DFT results

LiCdBS3 (Cc) by r2SCAN -> magnetization M 0.00 Bohr magnetons per atom
orthorhombic CaHSeI (Pmn2₁, No. 31) by r²SCAN+rVV10 -> magnetization M 0.00 Bohr magnetons per atom
Li2SnGe (P4/mmm) by r2SCAN -> magnetization M 0.00 Bohr magnetons per atom
trigonal TiPdTe₂ (P3m1, No. 156) by r²SCAN+rVV10 -> magnetization M 0.00 Bohr magnetons per atom